HSE06 on r2SCAN geometries run on underdense amorphous InGaZnO4 of density 5.53 g/cm³, Zn atom (bonded to 5 O; 3.50 Å from the defect) at an O vacancy holding one H (charge +1; as H on metal; the missing O was bonded to 2 In, 1 Ga and 1 Zn; nearest metals Ga at 1.8 Å, In at 2.2 Å, In at 2.6 Å, Zn at 3.6 Å and Zn at 3.7 Å) (remark: such values missed their lab check; a learned potential made the glass; includes a lasting rearrangement of the glass; the sign means little, as η is near 1) finished: electric quadrupole interaction constant C_Q(⁶⁷Zn) = -19.1 MHz